{"compound": "H_i in a-In-Ga-Zn-O (In:Ga:Zn = 4:2:3)", "system": "model 6 (168 atoms/cell)", "method": "HSE06", "remark": "a learned potential made the glass; not checked against measurements; the RPA puts such levels lower in energy", "transition level below conduction band (+1/-1, between each charge's most stable site, counting only the hydride at -1) [eV]": -0.92, "transition level below conduction band (+1/-1, between each charge's most stable site) [eV]": -0.70}
{"compound": "H interstitial in low-density amorphous InGaZnO4 (5.53 g/cm³)", "system": "averaged across sites", "method": "r²SCAN", "remark": "a learned potential made the glass; not checked against measurements; the RPA puts such levels lower in energy", "transition level below conduction band (+1/-1, counting only the hydride at -1) [eV]": -0.87}
{"compound": "amorphous Ga2O3 with one O atom replaced by N", "system": "O site, first coordination shell in the undefected structure: 3 Ga at 1.86, 1.86, 1.91 Å", "method": "HSE06 (relaxed in HSE06)", "remark": "a learned potential made the glass; not checked against measurements, and a related check on crystals missed; one site in one model; includes a lasting rearrangement of the glass", "transition level below conduction band (+1/0) [eV]": 0.56, "transition level above valence band (+1/-1) [eV]": 2.50, "transition level above valence band (+1/0) [eV]": 3.14}
{"compound": "self-trapped holes (a peroxide at charge +2) in amorphous In-Ga oxide (In:Ga = 1:2)", "system": "on atoms within a few Å of an O site at the top of the valence band, originally bonded to Ga at 1.85 Å, Ga at 1.89 Å, Ga at 1.92 Å", "method": "DD-PBE0", "remark": "a learned potential made the glass; not checked against measurements, and a related check on crystals missed; one site in one model", "transition level below conduction band (+2/0) [eV]": 2.20, "transition level above valence band (+2/0) [eV]": 1.80}